{"compound": "entrance-channel complex of the gas-phase MoH2(O)Cl2 + BH3 → MoH3(O)Cl + BH2Cl exchange reaction", "system": "in the singlet electronic state", "method": "ωB97X-D3(BJ)", "B–Cl separation for the bond created by the reaction [Å]": 3.45, "bond order (Mayer) of the B–Cl bond formed on going from reactants to products": 0.00}